DFT results

formula; symmetry; method; result
Sr4Ca3Zn; P4/mmm; r2SCAN; "mean Bader basin volume (Sr) 31.0 Å³; mean Bader basin volume (Ca) 60.3 Å³; mean Bader basin volume (Zn) 46.3 Å³"
InBi; P63mc; r2SCAN+rVV10; "mean Bader basin volume (In) 30.4 Å³; mean Bader basin volume (Bi) 45.3 Å³"
MgS; P42/mnm; r2SCAN; "mean Bader basin volume (Mg) 6.4 Å³; mean Bader basin volume (S) 40.9 Å³"
GaSn2Ge; I-42d; r2SCAN; "mean Bader basin volume (Ga) 24.6 Å³; mean Bader basin volume (Sn) 31.5 Å³; mean Bader basin volume (Ge) 28.3 Å³"